DFT results

At the rev-vdW-DF2 level, BaAs2Nb2O9 (I4/mmm) shows a volume per atom of 12.7 Å³ per atom.
According to HSE06, Y5CoAu4 (P4/mmm) has a calculated energy band gap of 0.00 eV.
At the HLE17 level, GeSnTe2 (P4/mmm) (+1.5% shear strain between [001] and [110]) shows a calculated energy band gap of 0.00 eV.
According to HISS+SOC, ordered In0.4Al0.6As0.2Sb0.8 (R3m) has a calculated energy band gap of 0.50 eV.